DFT results

PBE gives In₅GaSb₆ in Pm a computed band gap Eg of 0.00 eV.
BLYP gives Sr2SnNbO6 in P4/mmm a computed band gap Eg of 0.00 eV.
GW (G0W0@PBE) gives In₂GaAlO₆ in P6̄m2 (P = 3 GPa) a computed band gap Eg of 3.24 eV.
TPSS predicts that InAl₄As₄Sb in Imm2 (under uniaxial strain of -2.4% in the [100] direction) has a computed band gap Eg of 1.00 eV.